First-principles data

an isolated pair of neutral P and Xe atoms, lowest electronic state found, relative to the separate atoms by scalar-relativistic LDA (remark: not checked against measurements) -> pair potential V(r) at r = 1.2 Å 74.55 eV, pair potential V(r) at r = 1.3 Å 51.37 eV, pair potential V(r) at r = 1.4 Å 34.96 eV, pair potential V(r) at r = 1.5 Å 23.55 eV, pair potential V(r) at r = 1.6 Å 15.72 eV, pair potential V(r) at r = 1.8 Å 6.867 eV
an isolated pair of neutral P and Co atoms, lowest electronic state found, relative to the separate atoms by scalar-relativistic PBE0 (remark: not checked against measurements) -> pair potential V(r) at r = 0.5 Å 794.5 eV, pair potential V(r) at r = 0.6 Å 459.0 eV, pair potential V(r) at r = 0.7 Å 269.3 eV, pair potential V(r) at r = 0.8 Å 153.2 eV, pair potential V(r) at r = 0.9 Å 88.46 eV, pair potential V(r) at r = 1 Å 52.89 eV
isolated neutral Al–Sc diatomic system, lowest electronic state found, relative to the separate atoms by scalar-relativistic r2SCAN (remark: not checked against measurements) -> pair potential V(r) at r = 1 Å 74.30 eV, pair potential V(r) at r = 1.1 Å 48.93 eV, pair potential V(r) at r = 1.2 Å 31.52 eV, pair potential V(r) at r = 1.3 Å 20.48 eV, pair potential V(r) at r = 1.4 Å 13.49 eV, pair potential V(r) at r = 1.5 Å 8.994 eV
isolated neutral H–Au diatomic system, lowest electronic state found, relative to the separate atoms by scalar-relativistic PBE0 (remark: not checked against measurements) -> pair potential V(r) at r = 0.3 Å 525.1 eV, pair potential V(r) at r = 0.35 Å 361.5 eV, pair potential V(r) at r = 0.4 Å 255.2 eV, pair potential V(r) at r = 0.45 Å 183.0 eV, pair potential V(r) at r = 0.5 Å 132.7 eV, pair potential V(r) at r = 0.6 Å 71.49 eV
isolated neutral Ge–In diatomic system, lowest electronic state found, relative to the separate atoms by scalar-relativistic LDA (remark: not checked against measurements) -> pair potential V(r) at r = 1.4 Å 26.39 eV, pair potential V(r) at r = 1.5 Å 16.41 eV, pair potential V(r) at r = 1.6 Å 9.865 eV, pair potential V(r) at r = 1.8 Å 2.657 eV, pair potential V(r) at r = 2 Å -0.457 eV, pair potential V(r) at r = 2.2 Å -1.959 eV
isolated neutral Li–Cu diatomic system, lowest electronic state found, relative to the separate atoms by scalar-relativistic r2SCAN (remark: not checked against measurements) -> pair potential V(r) at r = 1.3 Å 2.902 eV, pair potential V(r) at r = 1.4 Å 1.393 eV, pair potential V(r) at r = 1.5 Å 0.317 eV, pair potential V(r) at r = 1.6 Å -0.461 eV, pair potential V(r) at r = 1.8 Å -1.414 eV
isolated neutral Ni–Rb diatomic system, lowest electronic state found, relative to the separate atoms by scalar-relativistic CCSD(T) (remark: not checked against measurements) -> pair potential V(r) at r = 0.35 Å 4590.1 eV, pair potential V(r) at r = 0.4 Å 3175.7 eV, pair potential V(r) at r = 0.45 Å 2284.6 eV, pair potential V(r) at r = 0.5 Å 1667.8 eV, pair potential V(r) at r = 0.6 Å 934.3 eV, pair potential V(r) at r = 0.7 Å 539.9 eV
isolated neutral Ar–Ca diatomic system, lowest electronic state found, relative to the separate atoms by scalar-relativistic Hartree-Fock (remark: not checked against measurements) -> pair potential V(r) at r = 3 Å 0.453 eV, pair potential V(r) at r = 3.25 Å 0.317 eV, pair potential V(r) at r = 3.5 Å 0.219 eV, pair potential V(r) at r = 3.75 Å 0.148 eV, pair potential V(r) at r = 4 Å 0.098 eV